First-principles data

We ran r2SCANh on the barium strontium copper oxide Ba$_3$SrCu$_4$O$_6$ (P1) (remark: doubtful: it includes the strain energy of another functional's geometry) and found that its Ba$_2$Cu$_2$O$_3$–Sr$_2$Cu$_2$O$_3$ mixing energy (C2/m endmembers as reference) is 3.808 meV per atom. When the barium strontium copper oxide BaSr$_3$Cu$_4$O$_6$ (P1) is calculated with r2SCAN, the Ba$_2$Cu$_2$O$_3$–Sr$_2$Cu$_2$O$_3$ mixing energy (C2/m endmembers as reference) is 5.034 meV per atom.